Simulation summary

Calculations on C6H12AgN2O8 (P-1, no. 2) (at 4 GPa) with HSE06+D3(BJ) yield a calculated bandgap of 0.0 eV.
Calculations on O5 Rb4 W1 (I4, no. 79) with DFT-HSE06 yield a calculated bandgap of 4.3 eV.